Task: estimate the r2SCAN+rVV10 result for cubic cesium protactinium uranium sulfide Cs4PaU3S12 (space group Im-3m).
Answer: U-projected spin moment magnitude from a calculation with spin-orbit coupling 1.10 Bohr magnetons

Task: estimate the r2SCAN shifted to the HSE06 gap + SOC result for tetragonal Pb4GeTe5 (space group I4).
Answer: refractive index in the long-wavelength limit 5.76, ε_inf 33.2, real refractive index (589 nm) 5.18, double refraction at long wavelengths 0.695, 589 nm birefringence 0.988 and direct absorption edge (α = 1 μm⁻¹) 0.46 eV